DFT results

C10H8N6 in P21, monoclinic was studied in r2SCAN+D3(BJ) (remark: doubtful), where its average electron effective mass equals 4.70 m0.
Al1 Ba1 O6 Ti2 in Cm, monoclinic was studied in r2SCAN meta-GGA, where its highest spin moment of any atom equals 0.763 μB.
Co4 Ga2 Mn1 V1 in R3m, rhombohedral (R3m ordered phase, 25% dissimilar pairs) was studied in DFT (PBEsol), where its cell volume per atom equals 11.4 Å3/atom.
Cu5HF4 in R-3m was studied in r2SCAN meta-GGA, where its cell volume per atom equals 9.9 Å3/atom.
Hg3 Pt2 Y3 in P-62m, hexagonal was studied in WC, where its N(E) within ~0.2 eV of EF equals 0.629 states/eV per atom.
Ge3Si4C3 in R3m (on the lattice of Sn3Si4C3) was studied in r2SCAN meta-GGA (remark: doubtful), where its N(E) within ~0.2 eV of EF equals 0.077 states/eV per atom.
Within HSE06 hybrid DFT, Al1 Mg2 Ni1 in P63/mmc, hexagonal (uniaxial strain ε = +1.5% along [1-100]) is found to have a N(E) within ~0.2 eV of EF of 0.263 states/eV per atom, an energy relative to the unstrained structure of 0.832 meV/atom and a uniaxial stress σ (positive in tension) of 1.357 GPa.
Within HSE06 hybrid DFT, cadmium cyanamide in R-3m, rhombohedral ((0001) plane strained biaxially by -1.6%) is found to have a theoretical Eg^dir of 3.768 eV, an energy relative to the unstrained structure of 3.152 meV/atom and an average in-plane normal stress (+ tensile, − compressive) of -2.228 GPa.
Sc2GeS4 in Fd-3m was studied in mBJ, where its average electron effective mass equals 0.78 m0.
F6 Mn1 Na2 in P-31m, trigonal (collinear AFM, moments changing sign from one (10-10) plane to the next) was studied in TM (remark: doubtful: it includes the strain energy of another functional's geometry), where its total energy relative to the ferromagnetically initialized calculation equals -3.36 meV per Mn atom.
Within HSE06 hybrid DFT, tungsten diselenide in P-6m2, hexagonal (shear strain of +5.4% between the [11-20] and [1-100] directions) is found to have a theoretical bandgap of 1.61 eV. When unstrained WSe2 (2H) is measured, the band gap is 1.2 eV (indirect, bulk, approximate).
Hf2 Lu1 Nb1 O8 in I-4m2, tetragonal was studied in MACE-MPA-0+D3(BJ) (machine-learned potential), where its formation energy equals -3.21 eV/atom.
Within PET-OMAD-S (machine-learned potential), Bi1 In1 Sb2 Te6 in C2, monoclinic (C2 ordered phase, 54% dissimilar pairs) is found to have a formation energy of -0.11 eV/atom.
Fe3 Ni12 Pd1 in P4/mmm, tetragonal was studied in DFT (PBEsol), where its N(E) within ~0.4 eV of EF equals 0.979 states/eV per atom, its spin polarization near the Fermi level equals -53.41 %, its Hill-averaged shear modulus GH equals 103.3 GPa, its VRH Young's modulus equals 268.4 GPa, its stiffness matrix element C11 equals 306.1 GPa and its stiffness matrix element C12 equals 181.0 GPa.
C3 Sc4 in I-43d, cubic ((110) plane strained biaxially by -1.6%) was studied in DFT (PBEsol), where its energy relative to the unstrained structure equals 5.473 meV/atom and its average in-plane normal stress (+ tensile, − compressive) equals -4.254 GPa.
Ge2 Ta2 W1 in P4/mbm, tetragonal ((001) plane strained biaxially by -3%) was studied in HSE06 hybrid DFT, where its theoretical bandgap equals 0.00 eV.
Within optB88-vdW, ZnSe in P63/mmc is found to have an incompressibility of 74 GPa. As measured, ZnSe (zincblende, F-43m) has a bulk modulus of 62.4 GPa.
2H-niobium diselenide was studied in LAK (remark: doubtful: a label or description may not fit the structure that was computed), where its N(E) within ~0.2 eV of EF equals 0.918 states/eV per atom.
Fe5 Mn1 Pd1 Pt1 in Amm2, orthorhombic was studied in PBEsol+SOC, where its N(E) within ~0.2 eV of EF equals 0.859 states/eV per atom, its highest spin moment of any atom equals 3.218 μB and its largest orbital moment magnitude on any atom equals 0.087 μB.
Within DFT-LDA, silver gallium telluride in Amm2, orthorhombic (uniaxial strain ε = -2.4% along [010]) is found to have a N(E) within ~0.4 eV of EF of 0.272 states/eV per atom.
Within r2SCAN meta-GGA, Ir2 Pb3 Ru1 Sc3 in P-62m, hexagonal (remark: doubtful) is found to have a N(E) within ~0.2 eV of EF of 0.442 states/eV per atom.
Nb1 Sn1 in I4/mmm, tetragonal (uniaxial strain ε = +0.8% along [001]) was studied in r2SCAN meta-GGA, where its cell volume per atom equals 22.7 Å3/atom.
S1 Te1 V1 in P2/m, monoclinic (collinear AFM, moments changing sign from one (001) plane to the next) was studied in rVV10, where its magnetization M equals 0.00 μB/atom.
Within HSE06 hybrid DFT, MgCd2SSe2 in Cm is found to have a theoretical bandgap of 2.28 eV.
Au15 Pt1 in P-6m2, hexagonal was studied in HSE06 hybrid DFT, where its theoretical bandgap equals 0.00 eV.
Within PET-OMat-S+D3(BJ) (machine-learned potential), Cl2 H1 K1 in R-3m, rhombohedral (with the lattice vectors of KHBr2) is found to have a Hill-averaged shear modulus GH of 2.79 GPa, a VRH Young's modulus of 6.96 GPa, a stiffness matrix element C11 of 7.15 GPa, a stiffness matrix element C12 of 2.35 GPa, a stiffness matrix element C13 of 2.03 GPa and a stiffness matrix element C33 of 16.21 GPa.
Cd1 Ge1 Se1 in P3m1, trigonal was studied in HSE06 hybrid DFT (remark: doubtful: it includes the strain energy of another functional's geometry), where its formation energy equals 0.00 eV/atom.
Within HSE03, As1 F1 O1 in P41212, tetragonal is found to have a theoretical bandgap of 3.27 eV.
Within r2SCAN+SOC, Al4 Ba2 Ga3 Ge1 in P-4m2, tetragonal ((001) plane strained biaxially by +3%) (remark: doubtful) is found to have an energy relative to the unstrained structure of 13.40 meV/atom.
Within MS0, Cl1 Cu1 La1 O7 Sb2 in P4/mmm, tetragonal (under 3 GPa pressure) (remark: doubtful: the run may have ended in a false, metastable or unconverged electronic or spin state) is found to have a magnetization M of 0.00 μB/atom.
Within r2SCAN meta-GGA, Mo1 Si4 Ta2 Ti1 in Pmm2, orthorhombic (uniaxial strain ε = +0.5% along [010]) is found to have a cell volume per atom of 15.3 Å3/atom.
Al2 Mn1 Ta1 in P4/mmm, tetragonal was studied in PBEsol+SOC, where its theoretical bandgap equals 0.00 eV.